Simulation summary

Compound  Space group  Functional  Mean atomic volume [Å³ per atom]
Al$_7$Ge$_2$  #166  r2SCAN  17
FeCu  Cmme  r2SCAN  12
LiCaZnSiC$_6$  #164  r2SCAN  12
La$_{12}$UIr$_5$O$_{36}$  #2  r2SCAN  15